Calculated properties

RPBE//rev-vdW-DF2 run on surface reaction CH₃N(C)CH₂CNCH* + O* ⟶ CH₃N(C)CH₂CNC* + OH* on the Ni(111) slab finished: ETS − EIS, with the reactants adsorbed separately as the initial state = 1.35 eV
RPBE//rev-vdW-DF2 run on surface reaction MoO₂(CH₃)Br* + H* ⟶ MoO₂Br* + CH₄* on the Mo(321) slab (remark: only an estimate, as no saddle converged) finished: ETS − EIS, with the reactants adsorbed separately as the initial state = 1.44 eV